Computed values

crystal & symmetry & functional & remark & mixing energy relative to Cs₂LiSbCl₆ and Cs₂NaSbCl₆ in the P4/mmm structure [meV/atom] \\
\hline
tetragonal ordered Cs₂Na₀.₅Li₀.₅SbCl₆ & I4/mmm & DFT-r2SCAN & doubtful: it includes the strain energy of another functional's geometry & -1.574 \\